DFT results

Formula; Space group; Case; experiment; Functional; Remark; Result
HfZr3Se6; R3, No. 146; -; -; SG4; doubtful: it includes the strain energy of another functional's geometry; ΔH_mix relative to Hf2Se3 (R-3) and Zr2Se3 (R-3) 0.386 meV atom⁻¹
NaAlP2Se6; -; neutral Al vacancy in a sheet, 40-atom cell; -; PBEsol+D3(BJ); -; workfunction 6.1 eV
PtPdS4; P21/c; I substituting for S (next to 2 Pd and 1 S), 6.25% I; -; LAK; -; "computed largest energy gap near the Fermi level 0.589 eV; computed energy gap between occupied and unoccupied states 0.589 eV"
In6AlP2As5; Cm, No. 8; In_P (q = 0) defect (next to 4 In), periodic cell with 42 atoms; -; r²SCAN; doubtful: the moment doesn't fit the electron count, so bands are partly filled on this k-mesh; "total magnetization of the cell 1 μ_B; largest on-site spin moment 0.137 μ_B"
PdRhSe3; R-3, No. 148; -; -; SOGGA11; -; density of states within about 0.4 eV of the Fermi energy 0.569 states/eV per atom
(1 1 0)-oriented hafnium germanate surface; I41/amd, No. 141; slab thickness = 11.8 Å; -; r²SCAN; -; computed smallest valence-to-conduction band gap at the same k-point 4.223 eV
CoCu5Sn6; R-3, No. 148; -; -; GGA-PBEsol; without LO-TO splitting; ω_max(Γ) 245 cm^-1
(0 0 1)-oriented MoRh2 surface; Pnma, No. 62; slab thickness = 16.4 Å; bulk MoRh2 (ε, hexagonal, P63/mmc): band gap 0 eV (a metal, no gap); HSE; -; computed band gap 0.0 eV
Ta6MnAl6; R-3m; W substituting for Ta (14-fold site), 1 in 24; -; r²SCAN; not the ground state; "density of states within about 0.4 eV of the Fermi energy 0.539 states/eV per atom; spin polarization near the Fermi level -19.63 %; total magnetization of the cell 11.66 μ_B; largest on-site spin moment 3.059 μ_B"
CaIrB; C2/m, No. 12; -; -; HISS; -; density of states within about 0.4 eV of the Fermi energy 0.189 states/eV per atom
V3NiO8; C2; neutral O vacancy (site 1 of 4), 24-atom cell; -; GGA-PBEsol; -; "average outward displacement of the defect's nearest neighbors -0.311 Å; largest displacement magnitude among host-lattice atoms 0.778 Å"
Sc2Fe3Al; P63/mmc, No. 194; -; -; r²SCAN; doubtful; ΔEf -0.3 eV per atom
(1 0 0)-oriented CuClI surface; P-1, No. 2; slab thickness = 12.1 Å; -; DFT-LDA; doubtful: it includes the strain energy of another functional's geometry; surface formation energy 0.4 J m⁻²
Sr2Zn2In3Ga3; C2, No. 5; -; -; vdW-DF3-opt1; -; ΔEf -0.4 eV per atom
(0 1 0)-oriented Cd3Hg2S2Te3 surface; Cm, No. 8; slab thickness = 4.4 Å; -; GGA-PBEsol; -; CBM depth below vacuum 3.8 eV
Cs2AgVS4; Fddd, No. 70; Sn_V defect, 16.7% Sn doping; -; HSE; -; "total magnetization of the cell 1 μ_B; largest on-site spin moment 0.109 μ_B"
α-PbO2-type germanium dioxide; -; Te_Ge defect, substitution level 1/8; undoped GeO2 (amorphous): optical gap 5.63 eV; HSE; -; "computed largest energy gap near the Fermi level 2.418 eV; computed energy gap between occupied and unoccupied states 2.418 eV"
Ca2Ni3CuSi2; P3m1; neutral Si-on-Cu antisite, 32-atom cell, from the pure elements; -; GGA-PBEsol; doubtful; E_f -0.5 eV
MgPt3; I4/mmm, No. 139; V_Mg (q = 0) defect, periodic cell with 32 atoms; -; HSE; -; density of states within about 0.4 eV of the Fermi energy 0.536 states/eV per atom
Na2Li2NpO5; Cm, No. 8; -; -; LDA+U; -; largest on-site spin moment 0.968 μ_B
AgAuCl4; -; sheet; -; r2SCAN+SOC; -; CBM depth below vacuum 5.8 eV
BiIn3Se6; P21/m; (010) surface, 8.3 Å film; -; GGA-PBEsol; -; ionisation energy 5.8 eV
(11-20)-oriented CsYbS2 surface; R-3m, No. 166; slab thickness = 7.9 Å; -; GGA-PBEsol; -; surface formation energy 0.5 J m⁻²
3C-silicon carbide; -; Te_Si defect, substitution level 1/16; -; HSE; doubtful: it includes the strain energy of another functional's geometry; substitutional energy 7.4 eV